| Crystal | System | Theory | Remark | Result |
|---|---|---|---|---|
| reaction TiI4* + AlCl3* → AlCl3I* + TiI3* on the Al-terminated Al3Ti(110) surface | - | optB88-vdW//rev-vdW-DF2 | the same calculation in rev-vdW-DF2 missed its lab check; the program warned about an electronic state; only an estimate, as no saddle converged | ETS − EIS, with the reactants adsorbed separately as the initial state 1.36 eV |
| amorphous HfO2 with 6.7 OH per nm² | bis(cyclopentadienyl)dimethylhafnium adsorbed on a full inhibitor layer of acetylacetone (enol) (bound by Hacac + OH* → C5H7O2* + H2O; 3.3 per nm²), less one molecule per cell,, 1.19 nm² cell, gas at 10 Pa | transition-state theory on ωB97M-V//r²SCAN+rVV10 | not checked against measurements; one patch of a glass that a learned potential made; with estimated vibrations | log10(equilibrium coverage) of the molecularly adsorbed species at 250 °C, as a fraction of sites and with reactions neglected -7.8 |
| the reaction Ru(PhEt)(chd)* → Ru(chd)* + PhEt* on Ru(0001) | PhEt: ethylbenzene, chd: 1,3-cyclohexadiene | harmonic transition-state theory on RPBE//rev-vdW-DF2 | the path may rise further; only an estimate, as no saddle converged | base-10 logarithm of the per-site reverse rate constant in s⁻¹ at 300 °C and unit coverages -19.2; log10 of the reaction probability per incident gas molecule at 300 °C -21.7 |
| clean Rh(111) surface | N atom (in N2; bonded to N) of reacted N2O (split into N2 (on Rh) and O (on Rh)), coverage 1.01 per nm² | r²SCAN ΔSCF on r²SCAN+rVV10 geometries | not checked against measurements; other products may be lower | core-level N 1s binding-energy shift (relative to N bonded to N and O in gaseous N2O, after adding the adsorbate-free surface's work function) -8.49 eV; initial-state part of the N 1s shift (relative to N bonded to N and O in gaseous N2O, after adding the adsorbate-free surface's work function) -3.40 eV; final-state (screening) part of the N 1s shift (relative to N bonded to N and O in gaseous N2O, after adding the adsorbate-free surface's work function) -5.09 eV |